Calculated properties

compound; space group; case; method; remark; result
NbTaCP; P-6m2; -; PBE; -; volume 16.5 Å³/atom
In8Te4Se3S; -; sheet; r²SCAN; doubtful: it includes the strain energy of another functional's geometry; energy of mixing from In2TeSe and In2TeS as such sheets -0.346 meV/atom